Simulation summary

Q: What does HISS + one-dimensional multiphonon theory with HSE06 coupling give for Ag_Hf in m-hafnium(IV) oxide (μ_tot(q = -1) = 0 μB, μ_tot(q = -2) = 1 μB) (remark: the host also self-traps holes; other routes probably dominate; such values missed their lab check badly, and real capture can be far faster)?
A: The hole-capture cross section of the -2 charge state at 300 K, direct multiphonon process is 6.5e-17 cm².